transition state of the gas-phase ligand exchange Ru(acac)2(CO)2 + AlCl3 → Ru(acac)Cl(CO)2 + Al(acac)Cl2, singlet path, step 2 of 2; acac: acetylacetonate; ωB97X-D3(BJ); r_Ru–O (bond cleaved in the reaction) 2.12 Å; MBO of the Ru–O bond that breaks in the reaction 0.29; r_Al–Cl (bond cleaved in the reaction) 2.31 Å; MBO of the Al–Cl bond that breaks in the reaction 0.67; distance between the Ru and Cl atoms that become bonded in the reaction 2.41 Å; Mayer bond order for the ruthenium–chlorine bond established in the course of the reaction 0.59